Computed values

Rh(acac)(CO)<sub>2</sub>/HI/H<sub>2</sub> thermal ALD process for Rh on Rh(111), doses: 10 Pa for 2 s then 100 Pa for 10 s then 100 Pa for 10 s, with 5 s purges, acac: acetylacetonate; a mean-field microkinetic model on r2SCAN+rVV10//rev-vdW-DF2 (worse than guessing on published processes) (remark: this model missed its lab check; the model has no sink for the precursor's carbon, so any that stays limits growth; saturation is unsure, as dense layers rebuild the surface; the slab's lower magnetic state isn't used; unlimited, CVD-like growth from an endless supply of gas, with solid C favoured); net number of Rh atoms deposited per unit area per cycle at 400 °C 19 atoms/nm²